Simulation summary

ordered Ge$_{0.75}$Si$_{0.25}$ in R$\bar{3}$m, under biaxial strain of +1.5% in the (0001) plane, other dimensions fixed by GFN1-xTB (tight binding) (remark: without LO-TO splitting) => highest Γ-point phonon frequency 361 cm⁻¹
θ-CuGa$_{2}$, (001) biaxial strain, ε = -0.75% by r2SCAN (remark: without LO-TO splitting) => highest Γ-point phonon frequency 248 cm⁻¹
ordered InP$_{0.75}$Sb$_{0.25}$ in Amm2 by GFN1-xTB (tight binding) (remark: without LO-TO splitting) => highest Γ-point phonon frequency 328 cm⁻¹
MgCu2N2 in P-3m1 by PET-OMAD-S (machine-learned potential) (remark: without LO-TO splitting) => highest Γ-point phonon frequency 451 cm⁻¹
ordered GeS$_{0.5}$Se$_{0.5}$, ultrathin sheet, uniaxial strain of +2% parallel to the shortest primitive vector by CHGNet 0.3.0 (machine-learned potential) (remark: doubtful: it relaxed to a cell whose proportions differ from the given one's by over 8%; without LO-TO splitting) => highest Γ-point phonon frequency 227 cm⁻¹
SnSrTi$_{2}$O$_{6}$ in Fm$\bar{3}$m by MACE-MPA-0 (machine-learned potential) (remark: without LO-TO splitting) => highest Γ-point phonon frequency 797 cm⁻¹
AlB2-type TaB2 in P6/mmm by r2SCAN (remark: without LO-TO splitting) => highest Γ-point phonon frequency 808 cm⁻¹
CuSnO$_{2}$ in I4mm by MACE-MPA-0 (machine-learned potential) (remark: without LO-TO splitting) => highest Γ-point phonon frequency 466 cm⁻¹
SnHfTe₄ in #74 by PBEsol (remark: without LO-TO splitting) => highest Γ-point phonon frequency 167 cm⁻¹
ordered HgS$_{0.2}$Te$_{0.8}$ in I4/mmm by AM05 (remark: without LO-TO splitting) => highest Γ-point phonon frequency 228 cm⁻¹
ZrNbN$_{2}$ in P4/mmm, under biaxial strain of +3.6% in the (001) plane, other dimensions fixed by MACE-MPA-0 (machine-learned potential) (remark: without LO-TO splitting) => highest Γ-point phonon frequency 378 cm⁻¹
HfSSe in P3m1, uniaxially strained by +4.5% along [0001], zero transverse strain by PBE+D3(BJ) (remark: without LO-TO splitting) => highest Γ-point phonon frequency 302 cm⁻¹